First-principles data

tetragonal LaY<sub>2</sub>Cu (P4/mmm, #123) | DFT-PBEsol | elastic-constant Debye temperature T<sub>D</sub>: 224.8 K
tetragonal Mg<sub>3</sub>Au<sub>4</sub>Zn (P4/mmm, #123) | PET-OMAD-S (machine-learned potential) | ΔE<sub>f</sub>: -0.51 eV/atom
Al2InGa5As7Sb (Pm) | DFT-r2SCAN | average bond length from In to its 4 closest atoms: 2.643 Å | average bond length from Al to its 4 closest atoms: 2.499 Å
rhombohedral PbSnS<sub>2</sub> (R3m, #160), germanium incorporated on the tin sublattice (Ge<sub>Sn</sub>), 1/7 substitution | DFT-HSE06 (remark: doubtful: it includes the strain energy of another functional's geometry) | ΔE<sub>sub</sub>: 0.46 eV
alpha-SnS (Pnma, #62) | DFT-HSE06 | computed widest DOS gap near the Fermi level E<sub>F</sub>: 1.394 eV | computed HOMO-LUMO gap: 1.394 eV; vs experimental value: band gap = 1.09 eV (orthorhombic, 300 K)
tetragonal CaNbRh<sub>2</sub> (110) (P4/mmm, #123), d<sub>slab</sub> = 11.1 Å | rVV10 | surface formation energy: 1.45 J/m2
orthorhombic CsClF<sub>2</sub> (010) (Pnnm, #58), d<sub>slab</sub> = 7.6 Å | DFT-PBEsol | electron affinity: 3.07 eV
B-Ta<sub>2</sub>O<sub>5</sub> | DFT-HSE06 | computed widest DOS gap near the Fermi level E<sub>F</sub>: 4.729 eV | computed HOMO-LUMO gap: 4.729 eV; vs experimental value: Ta2O5 (phase not stated): band gap = 4.0 eV (approximate)
Rb4OBr2 (I4/mmm), (100) surface, 5.4 Å film | DFT-HSE06 | computed energy band gap: 1.89 eV
cubic V<sub>6</sub>RhCu (Pm-3, #200), platinum incorporated on the rhodium sublattice (Pt<sub>Rh</sub>), 1/4 substitution | BEEF-vdW | DOS within ~0.4 eV of E<sub>F</sub>: 1.144 states/eV per atom
HfSeHBr, neutral hafnium vacancy defect (Vac<sub>Hf</sub>) in a sheet, pure-element reservoirs, 36-atom supercell | DFT-HSE06 | formation energy: 8.21 eV
rhombohedral La<sub>2</sub>YSc (11-20) (R3m, #160), d<sub>slab</sub> = 5.3 Å | DFT-PBEsol | surface formation energy: 1.04 J/m2